compound, case, theory, remark, quadrupole coupling C_Q of ¹¹⁵In [MHz], field-gradient asymmetry η
amorphous InGaZnO4, "In atom (with a share of the trapped electrons; neighbours O at 2.16, 2.17, 2.19 and 2.23 Å; nearest metal In at 2.81 Å; 1.52 Å from the defect) at an O vacancy (charge 0; the missing O was bonded to 3 In and 1 Zn; nearest metals In at 1.5 Å, In at 2.0 Å, In at 2.4 Å, Zn at 2.5 Å and Zn at 3.1 Å)", LAK on r2SCAN geometries, "such values missed their lab check, which had only other elements; a learned potential made the glass; the sign means little, as η is near 1", -108, 0.91